Calculated properties

Formula  Case  Functional  Remark  Result
CH2CHCHC adsorbed on the Mo(110) surface  -  r2SCAN+rVV10//rev-vdW-DF2  the same calculation in rev-vdW-DF2 missed its lab check  ΔE_form (ref. CH4(g) and H2(g)) 2.82 eV
O interstitial in low-density amorphous InGaZnO4 (5.24 g/cm³)  at a site where it rests at charge 0 as a peroxide ion, with O bonded to Ga at 1.86 Å, In at 2.18 Å, and O bonded to Zn at 2.02 Å, In at 2.18 Å, Fermi level at the conduction band minimum, against ½O2  DFT (r2SCAN)  a learned potential made the glass; not checked against measurements, and a related check on crystals missed; one site in one model  defect formation energy, q = 0 0.68 eV; defect formation energy, q = -2 -0.78 eV
CH3C(O)CCHC(CCH)CH(CH)CH2 adsorbed on Ru(10-15)  -  rev-vdW-DF2  this method missed its lab check  energy of formation from CH4(g), H2O(g) and H2(g) 8.23 eV
HCO adsorbed on Ir(111) precovered with 1.9 (MeCp) per nm²  1.61 nm² cell  rev-vdW-DF2  this method missed its lab check on clean surfaces  energy of formation from CH4(g), H2O(g) and H2(g) 1.23 eV
CH3N(C)CH2CNCH adsorbed on the Ni(111) surface  -  RPBE//rev-vdW-DF2  the same calculation in rev-vdW-DF2 missed its lab check  energy of formation from CH4(g), NH3(g) and H2(g) 8.98 eV
adsorbed SiHOC(CH3)(CHC(CH3)(O)) on Rh(211)  -  RPBE//rev-vdW-DF2  the same calculation in rev-vdW-DF2 missed its lab check; a bond is so stretched that an adsorbate may be little more than its pieces; some starts fell apart, so it may be short-lived  energy of formation from CH4(g), H2O(g), SiH4(g) and H2(g) 4.43 eV
chlorine incorporated in place of oxygen in an amorphous oxide of In, Ga and Zn in the atomic ratio 1:3:6  at an O site originally bonded to In at 2.12 Å, Zn at 2.15 Å, In at 2.29 Å, In at 2.41 Å, Fermi level at the conduction band minimum, against ½Cl2 and ½O2  HSE06 (relaxed in HSE06)  a learned potential made the glass; not checked against measurements; one site in one model; includes a lasting rearrangement of the glass  defect formation energy, q = +1 0.77 eV